DFT results

## SiF2Cl → SiF2 + Cl (gas phase)
ωB97M-V//ωB97X-D3(BJ) results
remark: not checked against measurements
bond strength (BDE, 0 K): 2.47 eV

## the asymmetric 46.4° grain boundary (12 -11 5)/(16 -3 -5) (Σ29) in CsCl-type RuAl
RPBE results
remark: not checked against measurements
GB energy: 1.64 J/m²

## bare Pt(111) slab, HfCl4 adsorbed on a full inhibitor layer of acetic acid (bound by AcOH → C2H3O2* + ½ H2; 7.2 per nm²), 1.67 nm² cell
optB88-vdW//r2SCAN+rVV10 results
remark: not checked against measurements
adsorption energy for molecular (undissociated) adsorption, negative if favorable: -0.43 eV

## O vacancy capturing one H in amorphous In-Ga-O (In:Ga = 1:5)
DD-PBE0 results
remark: a learned potential made the glass; not checked against measurements; some of its traps are shallow in r2SCAN, and may ionise in a larger cell
standard deviation of the (+1/-1) charge transition level over sites: 0.28 eV
σ of ε(+1/-1) over sites, after any downhill hop at each charge: 0.30 eV

## adsorbed layer of SiH on Si-terminated Mo3Si(110), 1.35 nm² cell
r2SCAN+rVV10//rev-vdW-DF2 results
remark: not checked against measurements; at best metastable in rev-vdW-DF2
E_f per adsorbate at 14.8 nm⁻² (average, referenced to SiH4(g) and H2(g)): -0.11 eV

## gaseous Sn(NCO)4
PBE0-D3(BJ) results
distance from the central Sn to the ligand N atom: 1.982 angstrom
IAO atomic charge at the Sn centre: 1.77 e
Bader charge of the central Sn atom: 2.42 e

## bare Ru(0001) vs. methylated a-SiO2 as a SiOCH model (2.8 nm⁻² Si-CH3, 1.4 nm⁻² OH), initial uptake of (2,4-dimethylpentadienyl)(ethylcyclopentadienyl)ruthenium after the inhibitor acetic acid (100 Pa; a full layer wherever it stays), precursor at 10 Pa
transition-state theory on optB88-vdW//r2SCAN+rVV10 (no better than guessing on published processes) results
remark: r2SCAN+rVV10 missed its lab check on sticking probabilities; first steps on ideal surfaces, not a film's selectivity; one patch of a glass that a learned potential made; the slab may have a lower form; this approach missed its lab check on selectivity; uptake on Ru(0001) is rough; uptake on SiOCH may be too low
log10[uptake rate on Ru(0001) / uptake rate on SiOCH] at 150 °C: -27.1
log10[uptake rate on Ru(0001) / uptake rate on SiOCH] at 250 °C: -23.0
log10[uptake rate on Ru(0001) / uptake rate on SiOCH] at 350 °C: -20.0

## an extra Cu atom in silicon-rich hydrogenated amorphous silicon nitride (SiN:H) with 13% H, charge +1, mean over cells' lowest sites
r2SCAN results
remark: this method missed its lab check; the glass is a bond-switching model
shortest interatomic distance from Cu: 1.96 angstrom

## reaction SiH* → H* + Si* on Si-terminated TiSi(210) (axes b < c < a)
r2SCAN+rVV10//rev-vdW-DF2 results
remark: the same calculation in rev-vdW-DF2 missed its lab check
activation energy (Ea) relative to the adsorbed reactant state: 0.32 eV

## SiH2F* dissociation to SiH2* + F* on Si-terminated RhSi(011), a MnP-type structure indexed with b < a < c
rev-vdW-DF2 results
remark: not checked against measurements
reaction energy E_rxn, non-interacting separate adsorbates: -0.22 eV

## non-crystalline InGaZnO4 with 6.9 surface OH per nm², reaction O-H* + In(acac)3 → O-In(acac)2* + Hacac (first ligand exchange), 1.16 nm² cell
RPBE//r2SCAN+rVV10 results
remark: not checked against measurements; one patch of a glass that a learned potential made
energy of adsorption before reaction, with negative values for bound states: 1.14 eV
reaction energy ΔE, separated reactants → separated products: 0.58 eV
ΔE_rxn from the separated reactants to the adsorbed products, prior to desorption: 2.11 eV
desorption energy of the volatile product: -1.53 eV

## elementary step NH2N* + * → NHN* + H* on W(110)
harmonic transition-state theory on rev-vdW-DF2 results
remark: this method missed its lab check on barriers
log₁₀ of the forward rate constant kf (s⁻¹) at 200 °C: 3.2
log₁₀ of the forward rate constant kf (s⁻¹) at 300 °C: 5.0
log₁₀ of the forward rate constant kf (s⁻¹) at 400 °C: 6.3
log10 of the backward rate constant in site⁻¹ s⁻¹ at 300 °C and unit coverages: -2.1

## an isolated pair of neutral Se and I atoms, lowest electronic state found, the interaction energy over the bare nuclei's repulsion
scalar-relativistic r2SCAN results
remark: not checked against measurements
ratio of the interatomic potential to the unscreened nuclear Coulomb repulsion at 0.7 Å: 0.0240
ratio of the interatomic potential to the unscreened nuclear Coulomb repulsion at 0.8 Å: 0.0167
ratio of the interatomic potential to the unscreened nuclear Coulomb repulsion at 0.9 Å: 0.0116
ratio of the interatomic potential to the unscreened nuclear Coulomb repulsion at 1 Å: 0.00830
ratio of the interatomic potential to the unscreened nuclear Coulomb repulsion at 1.1 Å: 0.00604
ratio of the interatomic potential to the unscreened nuclear Coulomb repulsion at 1.2 Å: 0.00443

## intermediate in the aqueous cleavage of the P-O bond of PO(OH)2-OSi(OH)3 (a cluster model of phosphosilicate glass) by HF, 3 further explicit waters, etchant at 1 mol/L, associative path; at this point: adduct
ωB97M-V/SMD//B3LYP-D4 results
Wiberg index of the scissile P–O bond to the leaving group: 0.63
partial charge on the central P from IAO population analysis: 2.28 e
net atomic charge of the leaving O from IAO population analysis: -1.01 e
P-F Wiberg bond order (new bond): 0.49

## an O vacancy near the interface of Al2O3 on Al0.25Ga0.75N(0001), 3.0 Å into the amorphous Al2O3 from interface 1, the Ga face, (0001), of Al0.25Ga0.75N against Al2O3, at a site bonded to 4 Al, Fermi level at the VBM of Al0.25Ga0.75N, against O2 molecules
r2SCAN results
remark: one site in one model; a lower structure may be missing; not checked against measurements
defect formation energy in charge state +2: 1.50 eV

## antipolar orthorhombic (Pbca) ZrO2 with Y on 6.25% of the cation sites and compensating vacancies on 1.56% of the O sites, with the dopants filling adjacent cation planes in turn, normal to the polar phase's c axis, stress-free, Zr30Y2O63 cell
LDA results
shortest cell edge in the pseudocubic setting: 5.004 angstrom
bpc (apc ≤ bpc ≤ cpc): 5.057 angstrom
largest of the three pseudocubic cell lengths: 5.217 angstrom

## acetylacetone (enol) adsorbed on hydroxylated bixbyite Y2O3(111), with 3.1 bridging OH per nm², coverage 0.52 per nm², intact
ωB97M-V//r2SCAN+rVV10 results
remark: not checked against measurements; at best metastable, as a reacted form is lower in r2SCAN+rVV10
Ead (negative values indicate attraction to the surface): -1.76 eV

## amorphous In-Ga-Zn oxide (In:Ga:Zn = 1:3:2), O atom (bonded to 2 Ga and 1 Zn; 3.09 Å from the defect) at an O vacancy (charge 0; the missing O was bonded to 3 Ga; nearest metals Ga at 1.4 Å, Ga at 1.6 Å, Ga at 3.3 Å, Zn at 3.3 Å and Zn at 3.3 Å)
r2SCAN results
remark: not checked against measurements; a learned potential made the glass; with the core hole its sign may differ
initial-state O 1s binding energy relative to the average for oxygen in the defect-free film: 0.35 eV
initial-state contribution to the O 1s binding energy shift, referenced to the same atom with no defect present: -0.30 eV

## Nb2B3 [Cmcm]
TASK results
remark: not checked against measurements
specific Sharvin conductance, (111) plane: 0.728 ×10¹⁵ S/m²
ballistic conductance per area, mean over all planes: 0.693 ×10¹⁵ S/m²

## an isolated pair of neutral Li and Hf atoms, lowest electronic state found, spin-unrestricted
scalar-relativistic LDA results
remark: unlike r2SCAN's
Nα − Nβ at R = 0.4 Å: 1
Nα − Nβ at R = 0.45 Å: 1
Nα − Nβ at R = 1.8 Å: 1

## H-terminated Si(001)-(2×1), reaction H* + H* → H2(g) (recombinative desorption) with one atom from each of two neighbouring top atoms that aren't dimerised (SiH-H and GeH-H), 2.36 nm² cell
r2SCAN+rVV10 results
zero-point energy correction to the activation energy: -0.08 eV
zero-point energy correction to the reaction energy to the separated products: -0.14 eV

## rutile TiO2/ZrO2 (110) superlattice, 2 and 2 cation planes in turn, stress-free, space group P-1, the ideal rutile cell's axes a ≤ b
LDA results
remark: not checked against measurements
cell length a: 4.704 angstrom
lattice parameter b: 4.713 angstrom
c-axis length: 3.106 angstrom
cell volume divided by the number of formula units: 34.41 Å³
greatest deviation of any interaxial angle from 90°: 1.5 deg

## neutral Si atom interacting with a neutral Y atom in vacuum, lowest electronic state found
scalar-relativistic r2SCAN results
highest occupied molecular orbital energy at a separation of 0.5 Å: -4.18 eV
highest occupied molecular orbital energy at a separation of 0.6 Å: -3.60 eV
highest occupied molecular orbital energy at a separation of 0.7 Å: -3.60 eV
highest occupied molecular orbital energy at a separation of 0.8 Å: -4.11 eV
highest occupied molecular orbital energy at a separation of 0.9 Å: -3.16 eV
highest occupied molecular orbital energy at a separation of 1 Å: -3.79 eV

## unsupported 6-cation-layer HfO2 (101) slab cleaved from the tetragonal P42/nmc phase, indexed on a 3.6 × 3.6 × 5.2 Å cell, bare, doped with 1 Al for Hf and 1 F for O per 45 Å² cell, dopants in the outermost cation layer
r2SCAN+rVV10 results
remark: not checked against measurements; the doped film is only metastable
mean effective coordination number (ECoN) of Al: 4.7
average length of the bonds formed by aluminum: 1.852 angstrom
average net Bader charge per Al atom: 2.50 e
mean number of cations bound to F: 1
average length of the bonds formed by fluorine: 2.000 angstrom
average net Bader charge per F atom: -0.76 e